DFT results

According to r2SCAN meta-GGA, ZnAuBa (space group Immm, No. 71) has a quadrupole coupling size (Zn) of 24.2 MHz and a highest NQR line (Zn) of 7.12 MHz.
According to r2SCAN meta-GGA, CrMg2LaN4 (space group Pmn21, No. 31) has a quadrupole coupling size (Mg) of 3.98 MHz, a highest NQR line (Mg) of 1.10 MHz, a field gradient Vzz (Cr) of 6.47 ×10²¹ V/m², a field gradient's asymmetry (Cr) of 0.22, a quadrupole coupling size (Cr) of 23.5 MHz and a highest NQR line (Cr) of 11.8 MHz.
At the r2SCAN meta-GGA level, Pt5InBi (space group P4/mmm) shows a quadrupole coupling size (Bi) of 109 MHz and a highest NQR line (Bi) of 18.1 MHz.
At the r2SCAN meta-GGA level, NaLa2IrO6 (space group P21/c) shows a quadrupole coupling size (La) of 56.6 MHz and a highest NQR line (La) of 12.0 MHz.